formula  system  functional  remark  mean bond length ⟨r⟩ of the stretching bonds [Å]
α-cristobalite SiO2(101) with a single-silanol density of 4.9 nm⁻²  band of the O-H stretch of hydrogen-bonded OH bonded to Si (the lower in wavenumber of 2 such; one mode per cell) at the reacting site after the step O-H* + SiMe2(NMe2)2 → O-SiMe(NMe2)2* + CH4, 1.6 nm² cell  rev-vdW-DF2  the product may have lower forms  1.035